Computed values

With DFT-r2SCAN, we obtain for a (100)-oriented surface of cesium tetrafluoroantimonate in C2 (15.1 Å thick layer) a surface energy of 0.12 J/m².
With PET-MAD-S 1.6 (machine-learned potential), we obtain for a (100)-oriented surface of Mg4ScSe5 in I4/mmm (3.8 Å thick layer) a surface energy of 0.66 J/m².
With MACE-MPA-0 (machine-learned potential), we obtain for a (10-10)-oriented surface of MgCdZnSe3 in P63mc (10.8 Å thick layer) a surface energy of 0.28 J/m².
Calculations on a (001)-oriented surface of ordered Ta0.2Nb0.8 in I4/m (9.8 Å thick layer) with DFT-HSE06 (remark: doubtful: it includes the strain energy of another functional's geometry) yield a surface energy of 2.42 J/m².
With DFT-r2SCAN, we obtain for a (10-10)-oriented surface of La3Pt2In3 in P-62m (20.2 Å thick layer) a surface energy of 1.14 J/m².
Calculations on a (010)-oriented surface of Ti2VSi3 in Amm2 (7.5 Å thick layer) with PET-MAD-S 1.6 (machine-learned potential) yield a surface energy of 2.33 J/m².
With DFT-r2SCAN, we obtain for a (100)-oriented surface of YPd5Al2 in I4/mmm (6.1 Å thick layer) a surface energy of 1.59 J/m².
With MACE-MPA-0 (machine-learned potential), we obtain for a (11-20)-oriented surface of AcScTeO6 in P312 (8.0 Å thick layer) a surface energy of 1.13 J/m².